DFT results

a free-standing (001) film of 6 cation layers cut from antipolar orthorhombic (Pbca) HfO2, indexed on a 10.0 × 5.2 × 5.0 Å cell, bare, doped with 2 Al for Hf and 1 O vacancy per 52 Å² cell, dopants in the middle layers by r2SCAN+rVV10 (remark: not checked against measurements; the doped film is only metastable) → Al incorporation energy with corundum as the source and monoclinic HfO2 as the sink 1.473 eV per Al, magnitude of the doping-induced change in the vacuum-level step 0.42 eV
freestanding (101)-oriented tetragonal ZrO2 (P42/nmc) thin film with a thickness of 6 cation layers, indexed on a 3.6 × 3.6 × 5.2 Å cell, with 2 H2O taken up on each face, doped with 2 Al for Zr and 1 O vacancy per 45 Å² cell, dopants in the outermost cation layer by r2SCAN+rVV10 (remark: not checked against measurements; includes a lasting rearrangement of the host) → Al incorporation energy with corundum as the source and monoclinic ZrO2 as the sink 0.285 eV per Al
suspended 6-cation-layer-thick TiO2 membrane cut parallel to the (101) plane of anatase (I41/amd), 2×1 cell, bare, doped with 2 Al for Ti and 1 O vacancy per 39 Å² cell, dopants in the second cation layer by LDA on r2SCAN+rVV10 geometries (remark: not checked against measurements) → solution energy (taking up corundum and giving off rutile TiO2) 0.922 eV per Al, ΔE_vac(doped) − ΔE_vac(undoped) with ΔE_vac taken as dopant-side face minus far face 0.11 eV